ScRhNi2 (space group #123)
functional: SevenNet-0 (machine-learned potential)
bulk modulus: 171 GPa